DFT results

Compound, Space group, Functional, Modulus of elasticity in shear [GPa], Elastic modulus [GPa], Poisson ratio, ρ [g/cm3], B [GPa], Elastic anisotropy index Aᵁ
yttrium aluminum selenide (Y5AlSe4), I4/m, r2SCAN, 45.2, 112, 0.24, 5.28, 72.3, 1.0
scandium platinum zinc silicide (Sc3PtZn3Si2), P-62m, r2SCAN, 56.6, 145, 0.28, 6.39, 111, 1.4